According to ωB97M-V/SMD//B3LYP-D4, the wet-etch step in which H3PO4 in water breaks the Ga-O bond of the Ga2O3 cluster model Ga(OH)2(H2O)-OGa(OH)2(H2O) (plus 3 explicit H2O, etchant conc. 1 M, route beginning with attachment of the incoming group to the metal) (remark: this method missed its lab check; the metal has fewer neighbors than in many solids, so may react far more easily than its film; the metal may hold too few waters; ωB97M-V's barriers on metals are below measured ones; forms with a further bridge, which can be much lower, were left out) has a gas-phase electronic component of the free-energy barrier at 25 °C of 51.8 kJ mol⁻¹, a contribution of implicit solvation to the free energy of activation at 25 °C of -10.7 kJ mol⁻¹, a contribution of the zero-point energy change to the free energy of activation at 25 °C of -6.0 kJ mol⁻¹, a ΔH‡_thermal (25 °C, excl. ZPE) of -1.2 kJ mol⁻¹ and a -TΔS term in the Gibbs free energy barrier at 25 °C of 1.2 kJ mol⁻¹.
According to LAK on r²SCAN geometries, an O atom (bonded to 3 In; 3.61 Å from the defect) at interstitial H (charge -1; as a hydroxyl; nearest metals Zn at 2.4 Å, In at 2.7 Å, Zn at 2.8 Å, In at 2.9 Å and In at 2.9 Å) in low-density amorphous InGaZnO4 (5.24 g/cm³) (remark: such values missed their lab check; a learned potential made the glass; it may ionize in a larger cell; metals trap two of the electrons, and in HSE06 such forms are almost never as stable as charge +1) has a ¹⁷O quadrupole coupling C_Q (eQV_zz/h) of 5.69 MHz.
At the rev-vdW-DF2 level, TiI4* + AlI2* -> AlI3* + TiI3* on γ-TiAl(110) with Al termination (remark: this method missed its lab check; an adsorbed state has a lower form, perhaps behind a barrier; the path may rise further; a lower minimum lies just before the saddle; only an estimate, as no saddle converged; a reactant or product has no intact minimum; further bonds break past the saddle) shows an E_a relative to separately adsorbed reactants of 0.01 eV.
According to scalar-relativistic LDA, the isolated neutral Li–Au diatomic system (lowest state found, E(AB) − E(A) − E(B)) (remark: not checked against measurements) has a pair interaction energy at an interatomic distance of 0.4 Å of 743.4 eV, a pair interaction energy at an interatomic distance of 0.45 Å of 532.6 eV, a pair interaction energy at an interatomic distance of 0.5 Å of 389.4 eV, a pair interaction energy at an interatomic distance of 0.6 Å of 219.5 eV, a pair interaction energy at an interatomic distance of 0.7 Å of 130.2 eV and a pair interaction energy at an interatomic distance of 0.8 Å of 79.36 eV.